Calculated properties

With r²SCAN, we obtain for ordered Cd0.5Zn0.5Se (No. 160) a lattice constant a of 4.159 Å, a lattice constant c of 20.60 Å, a density of 5.418 g/cm³, a mean distance to the nearest neighbour of 2.504 Å and a shortest distance between two atoms of 2.444 Å. Calculations on Li5Sn2 (R-3m) with PBE yield a lattice constant a of 4.712 Å, a lattice constant c of 19.76 Å, a density of 3.568 g/cm³, a mean distance to the nearest neighbour of 2.785 Å and a shortest distance between two atoms of 2.769 Å. In experiments on Li5Sn2 (R-3m), a = 4.74, c = 19.83 Å (single crystal, X-ray diffraction) and the density is 3.54 g/cm³ (rhombohedral, from lattice constants).